Calculated properties

Q: What does DFT-r2SCAN give for tetragonal Ti2NiRuSb2 [I-42d, tetragonal]?
A: The gap slope with pressure is -1.9 meV/GPa, the calculated gap slope with log volume is 0.28 eV, the calculated least direct gap slope with log volume is 0.15 eV and the hydrostatic bulk modulus is 148 GPa.